Calculated properties

| formula | space group | case | functional | result |
|---|---|---|---|---|
| In4C2SSe | I-4 | - | MS2 | energy of formation 0.17 eV per atom |
| Nb$_6$Cr$_2$Sn | Imm2 | ε$_{biax}$ = +3% in the (001) plane, all other strains zero | WC | density of states within about 0.2 eV of the Fermi level 1.113 states/eV per atom |